Computed values

r2SCAN+rVV10 gives polar orthorhombic (Pca21) HfO2 with Sn on 6.25% of the cation sites ((001) film at +2% biaxial strain, one quasi-random Hf30Sn2O64 cell) a mean Bader charge of Sn of 2.58 e, a mean Bader charge of Hf of 2.74 e and a mean Bader charge of O of -1.36 e.